At the evGW0@PBEsol level, C<sub>2</sub>H<sub>8</sub>ClNOSn (space group #2) shows a computed lowest direct bandgap of 6.193 eV.

According to vdW-DF3-opt1, Ba<sub>5</sub>As<sub>2</sub>OTe (space group #123) has a V/N of 34.9 Å3/atom.

According to HSE06+D3, C<sub>4</sub>H<sub>8</sub>N<sub>3</sub>O<sub>4</sub>As (space group #1) has a computed lowest direct bandgap of 4.787 eV.

According to r²SCAN, MnRu<sub>3</sub>Co<sub>2</sub> (space group #38) (remark: doubtful: a missing or small moment may come from starting with too little spin, or none) has an average DOS within approximately ±0.2 eV of the Fermi level of 1.083 states/eV per atom.